Compound  Space group  Functional  n(Zr 4d) per atom summed over filled states  n(As 4s) per atom summed over filled states  Occupied As 4s band centre relative to EF [eV]  n(As 4p) per atom summed over filled states  Occupied As 4p band centre relative to EF [eV]  n(Se 4p) per atom summed over filled states
Zr₂As₃Se  P4mm  DFT-r2SCAN  2.9  1.6  -11.31  3.5  -3.73  4.5